Crystal & Space group & System & Functional & Remark & Result \\
\hline
tetragonal Sc$_2$RuZn$_4$ & P4/nmm & - & DFT (r2SCAN) & - & formation energy -0.45 eV/atom \\
rhombohedral MgYPt$_4$Al$_2$ & R$\bar{3}$m & - & BEEF-vdW & - & density of states within about 0.2 eV of the Fermi level 0.426 states/eV per atom \\
tetragonal TiPt$_6$Ga & P4/mmm & neutral platinum vacancy (V$_\text{Pt}$) (next to 8 Pt and 4 Ti), 32-atom cell & DFT (PBEsol) & - & density of states within about 0.4 eV of the Fermi level 0.476 states/eV per atom \\
GaS & R-3m & Ti substituting for Ga, 7.14% Ti & r2SCAN+D3(BJ) & - & lattice constant a 3.609 Å; lattice constant c 23.08 Å; mean distance from the doped site to its 4 nearest neighbours 2.414 Å; change in volume per atom 0.514 % \\
VTaO4 & P21/c & (001) surface, 5.0 Å film & DFT (r2SCAN) & - & largest spin moment on one atom 1.545 μB \\
orthorhombic V$_2$RhPt$_3$ & Pmm2 & - & hybrid DFT (HSE06) & doubtful: it includes the strain energy of another functional's geometry & formation energy -0.59 eV/atom \\
tetragonal Sn$_2$SiGe$_3$ & I$\bar{4}$m2 & - & hybrid DFT (HSE06) & - & calculated band gap 0.39 eV \\
cubic Sr$_4$SbTe$_3$ & Pm$\bar{3}$m & lead dopant on an antimony site (Pb$_\text{Sb}$), 1 in 4 & BEEF-vdW & - & substitution energy 1.04 eV \\
tetragonal Ca$_4$Pd$_3$Sb$_8$ & P$\bar{4}$m2 & cadmium dopant on a palladium site (Cd$_\text{Pd}$) (site 2 of 3), 1 in 6 & DFT (LDA) & doubtful: it includes the strain energy of another functional's geometry & substitution energy 0.97 eV \\
trigonal Zn$_8$SSe$_7$ & P3m1 & neutral selenium vacancy (V$_\text{Se}$) (site 7 of 7), 48-atom cell & DFT (r2SCAN) & - & mean outward shift of the defect site's first shell of neighbours -0.315 Å; largest shift of a host atom 0.670 Å \\
orthorhombic La$_6$Ni$_4$N$_6$SbP$_3$ & Amm2 & - & r2SCAN+rVV10 & doubtful: it includes the strain energy of another functional's geometry & formation energy -1.29 eV/atom \\
tetragonal Sr$_2$MgPd$_4$Si$_3$ & P$\bar{4}$m2 & neutral silicon self-interstitial (Si$_\text{i}$), 40-atom cell & r2SCAN+SOC & - & density of states within about 0.4 eV of the Fermi level 0.432 states/eV per atom \\